First-principles data

Sc substituting for Zr in ZrTiPd2Cu2In2 (space group P-4m2) (1 in 4) was studied in r2SCAN, where its lattice parameter along the a axis equals 4.520 Å, its lattice parameter c equals 6.419 Å, its average bond length at the dopant site (14 nearest neighbors) equals 2.984 Å and its change in cell volume per atom equals -0.162 %.
Within HSE06+D3(BJ), the point defect Si_Ga (site 4 of 5) in trigonal ordered Ga0.625Al0.375Te0.375Se0.625 (space group #156) (on 1 of 15 sublattice sites) (remark: doubtful) is found to have a calculated widest gap in the density of states around EF of 0.770 eV.